[a mean-field microkinetic model on r2SCAN+rVV10//rev-vdW-DF2 (worse than guessing on published processes)] thermal ALD cycle Nb(CH₃)₃Cl₂ → purge → SiCl₄ → purge → H₂ → purge for NbSi₂ on the Si-terminated (10-12) surface of NbSi₂, doses: 10 Pa for 2 s then 100 Pa for 10 s then 100 Pa for 10 s, with 5 s purges (remark: this model missed its lab check; the model has no sink for the precursor's carbon, so any that stays limits growth; some by-products' volatility is assumed; saturation is unsure, as dense layers rebuild the surface; self-limited growth, off the film's composition, with solid NbC favoured): net growth per cycle of niobium at a deposition temperature of 400 °C = 0.89 atoms/nm², net growth per cycle of silicon at a deposition temperature of 400 °C = 0.63 atoms/nm²